## Ru, Si_Ru
RPBE results
remark: the same calculation in PBEsol missed its lab check
lowest principal value of the elastic dipole (positive if it expands the crystal): -2.4 eV
middle principal value of the elastic dipole (positive if it expands the crystal): -2.4 eV
highest principal value of the elastic dipole (positive if it expands the crystal): -0.8 eV

## AlN:Sc (25 cat%), layered hexagonal structure with the layers fixed flat, lattice-matched in plane to wurtzite (0001), biaxially strained by +2%, one SQS supercell (Al36Sc12N48)
DFT (PBEsol) results
remark: not checked against measurements
energy relative to the wurtzite film: 118.8 meV per formula unit

## aqueous-phase hydrolysis by H2O of the Si–O bond of the SiO_xN_y model cluster Si(NH2)3-OSiH3, associative route in pure H₂O, 3 explicit waters in addition to the reactants
ωB97M-V/SMD//B3LYP-D4 results
remark: this method missed its lab check; probably overstates the barrier, as another protonated group would leave first
gas-phase electronic part of the Gibbs energy barrier at 25 °C: 16.4 kJ/mol
continuum solvation part of the Gibbs energy barrier at 25 °C: 43.0 kJ/mol
zero-point part of the Gibbs energy barrier at 25 °C: 2.9 kJ/mol
thermal enthalpy part of the Gibbs energy barrier at 25 °C: -8.0 kJ/mol
entropic (-TΔS) part of the Gibbs energy barrier at 25 °C: 20.3 kJ/mol

## amorphous In-Ga-Zn-O (In:Ga:Zn = 5:1:6), Zn atom (bonded to 5 O at 1.94 to 2.33 Å), quenched, defect-free, sample ID 1
LAK on r²SCAN geometries results
remark: such values missed their lab check; a learned potential made the glass
quadrupole coupling C_Q of ⁶⁷Zn: -20.8 MHz

## β-Si3N4(0001) functionalized with NH2 at 6.0/nm² and NH at 6.0/nm², band of the C-H stretch of CH3 bonded to N (the highest in wavenumber of 3 such; one mode per cell) at the reacting site after the step N-H* + HfCp(NMe2)3 → N-Hf(C5H5)(NMe2)2* + HNMe2, lateral cell size 1.5 nm²
DFT (PBEsol) results
remark: the product may have lower forms
mean length of the stretching bonds: 1.099 Å

## amorphous InGaZnO4, O atom (bonded to 1 In, 1 Ga and 2 Zn; 3.97 Å from the defect) at an O vacancy holding one H (charge -1; as H on metal; the missing O was bonded to 2 Ga and 1 Zn; nearest metals Zn at 1.6 Å, Ga at 1.8 Å, Ga at 1.9 Å, Zn at 3.2 Å and In at 3.3 Å)
DFT (r2SCAN) results
remark: not checked against measurements; a learned potential made the glass; it may ionize in a larger cell; metals trap two of the electrons, and in HSE06 such forms are almost never as stable as charge +1; without the cell's charged background, about 0.2 eV higher per unit of positive charge; with the core hole its sign may differ
initial-state O 1s binding-energy shift (relative to its element's mean in the defect-free film): 0.10 eV
initial-state O 1s binding-energy shift (relative to the same atom without the defect): -0.07 eV

## 2H-WS2 (P63/mmc), K on W's site
hybrid DFT (HSE06) results
remark: a lower state may be missing
lowest stable charge: -2 e

## nitrogen substituting for oxygen in amorphous indium zinc oxide with In:Zn = 1:3, O site originally coordinated by three Zn (1.93, 1.96, 2.19 Å) and one In (2.17 Å)
DFT (r2SCAN) results
remark: a learned potential made the glass; not checked against measurements, and a related check on crystals missed; the RPA puts such levels lower in energy; one site in one model
transition level below conduction band (+1/-1): 0.25 eV